Crystal  Symmetry  Functional  Lowest Γ-point phonon frequency excluding acoustic modes (imaginary reported as negative) [cm^-1]
La6Sn3O2  I4/mmm  SevenNet-0 (machine-learned potential)  31.86
TiV5  Cmmm  MACE-MPA-0 (machine-learned potential)  110.5